PBEsol+DMFT predicts that CrFe₅Pd₂ (I4/mmm, #139) has a largest persistent d-electron local moment in the paramagnet of 1.514 μ_B, a largest instantaneous d-shell magnetic moment of 2.274 μ_B and an effective mass enhancement of 3.027.
DFT-r2SCAN gives Fe₆GaAl₅ (Cmmm, #65) (no spin) a D(E) averaged from about 0.4 eV below to about 0.4 eV above E_F of 1.342 states/eV per atom.
DFT-r2SCAN predicts that Cu₂Zn₃Ga₃ (R32, #155) has a D(E) averaged from about 0.2 eV below to about 0.2 eV above E_F of 0.172 states/eV per atom.
HISS gives Ag₆Ge₂O₇ (P2₁, #4) (+1% uniaxial strain along [001]) a calculated direct gap E_g,dir of 2.146 eV.